Q: What does ωB97M-V//ωB97X-D3(BJ) give for the gas-phase ion-pair formation e⁻ + MoEt → Mo⁺ + C2H5⁻ + e⁻ (remark: not checked against measurements)?
A: The thermochemical threshold energy at 0 K is 8.98 eV.

Task: estimate the ωB97M-V//ωB97X-D3(BJ) result for the gas-phase dissociative ionization e⁻ + Ga(hfac) → Ga + hfac⁺ (rearranged) + 2 e⁻ (hfac: hexafluoroacetylacetonato) (remark: not checked against measurements).
Answer: thermochemical threshold energy at 0 K 14.56 eV

Task: estimate the HSE06 hybrid DFT result for L12 NbZn3 (remark: not checked against measurements).
Answer: ballistic conductance per area (across the (001) plane) 0.492 ×10¹⁵ S/m², ballistic conductance per area (across the (110) plane) 0.506 ×10¹⁵ S/m², ballistic conductance per area (across the (111) plane) 0.481 ×10¹⁵ S/m² and ballistic conductance per area (mean over all planes) 0.502 ×10¹⁵ S/m²

Task: estimate the CCSD(T)//PBE0-D3(BJ) result for the gas-phase reaction SiPh(OMe)3 → SiPh(OMe)2 + OMe (remark: not checked against measurements).
Answer: bond dissociation enthalpy at 298 K 518.5 kJ/mol

Task: estimate the rev-vdW-DF2 result for the Au-adatom defect on free-standing monolayer GeSe in the puckered phase.
Answer: most stable charge with Fermi level in mid gap -1 e

Q: What does r²SCAN+rVV10 give for a free-standing (100) slab of tetragonal (P42/nmc) ZrO2 with 8 cation layers (reference cell for hkl: 3.6 × 3.6 × 5.2 Å, adsorbate loading per face: 2 H2O per 37 Å²) (remark: not checked against measurements; sensitive to the arrangement of H; the k-mesh can miss a band edge)?
A: The ionisation energy (mean of both faces) is 5.54 eV, the electron affinity (mean of both faces) is 1.01 eV and the calculated band gap (counting any surface states) is 4.54 eV.

Task: estimate the r²SCAN-D4//ωB97X-D3(BJ) result for the gas-phase dissociation Mo(O)EtCl → Mo(O)Et + Cl (remark: not checked against measurements; a ground state's spin is unsure).
Answer: bond dissociation energy at 0 K 4.56 eV

Q: What does ωB97M-V//ωB97X-D3(BJ) give for the gas-phase dissociative ionization e⁻ + Ti(NH2)(NMe2)2 → Ti(NMe2)2 + NH2⁺ + 2 e⁻ (remark: not checked against measurements)?
A: The thermochemical threshold energy at 0 K is 15.24 eV.

Task: estimate the ωB97M-V//PBE0-D3(BJ) result for the gas-phase reaction SbCl3(PMe3) → SbCl3 + PMe3 (remark: not checked against measurements).
Answer: bond dissociation enthalpy at 298 K 50.4 kJ/mol, Gibbs energy of reaction at 298 K and 1 bar 2 kJ/mol, Gibbs energy of reaction at 500 K and 1 bar -34 kJ/mol and Gibbs energy of reaction at 700 K and 1 bar -69 kJ/mol

Q: What does scalar-relativistic r²SCAN give for an isolated system of one neutral hydrogen atom and one neutral indium atom (classical trajectories on the repulsive branch of the lowest potential curve found, In impinging on stationary H, laboratory impact energy) (remark: not checked against measurements)?
A: The nuclear stopping cross section (at 11491 eV) is 220 eV Å², the nuclear stopping cross section (at 34472 eV) is 316 eV Å², the nuclear stopping cross section (at 114907 eV) is 389 eV Å² and the nuclear stopping cross section (at 344720 eV) is 373 eV Å².

Q: What does ωB97M(2) with measured sublimation enthalpies give for the reaction Ru(C6H6)(tmm)(g) + 8 H2O(g) → Ru(s) + C6H6(g) + 4 CO2(g) + 11 H2(g) (tmm: trimethylenemethane) (remark: the same calculation in ωB97M-V missed its lab check)?
A: The reaction enthalpy at 298 K is 1.95 eV.

Task: estimate the rev-vdW-DF2 result for dissociation of adsorbed cyclo[CH2CH2CH2CH2CH2CH2CH2CH2] into cyclo[CH2CH2CH2CH2CH2CH2CH2CH]* and H* on Rh(111).
Answer: C-H distance in the transition state (breaking bond) 1.64 Å, magnitude of the transition state's imaginary frequency (rigid slab) 887 cm-1, net Bader charge on the adsorbate in the transition state 0.02 e and zero-point correction to the forward barrier -0.17 eV

Task: estimate the r2SCAN meta-GGA result for the point defect Ta_Si in c-Si (lowest formation energy configuration for each q).
Answer: lowest principal value of the elastic dipole (positive if it expands the crystal) (charge +1, Fermi level at the valence band top) -10.5 eV, middle principal value of the elastic dipole (positive if it expands the crystal) (charge +1, Fermi level at the valence band top) 6.3 eV and highest principal value of the elastic dipole (positive if it expands the crystal) (charge +1, Fermi level at the valence band top) 6.3 eV

Task: estimate the DFT (PBEsol) result for the band of the Si-O stretch of OH bonded to Si (mixed with the motion of the slab's own bonds; bend of OH bonded to Si; one mode per cell) at the reacting site after the step O-H* + O-SiCl3* → (O)2SiCl2* + HCl (earlier: SiCl4 binds at O-H and loses Cl as HCl) on a-SiO2 surface at a coverage of 4.1 OH/nm² (in-plane cell area of 1.5 nm²) (remark: one small patch, and a learned potential made the glass; the product may have lower forms).
Answer: mean length of the stretching bonds 1.608 Å

Task: estimate the r²SCAN+rVV10 result for polar orthorhombic (Pca21) ZrO2 with Sr on 3.12% of the cation sites and Ta on 6.25% of the cation sites (stress-free, one quasi-random Zr29Ta2SrO64 cell).
Answer: effective coordination number of Ta 6.7, mean bond length of Ta 2.049 Å, effective coordination number of Zr 6.7, mean bond length of Zr 2.145 Å, effective coordination number of Sr 6.9 and mean bond length of Sr 2.389 Å

Task: estimate the PBE0-D3(BJ) result for the gas-phase reaction [ZnI2]2 → 2 ZnI2 (remark: not checked against measurements).
Answer: dissociation enthalpy at 298 K 84.3 kJ/mol and reaction entropy at 298 K and 1 bar 138 J/(mol K)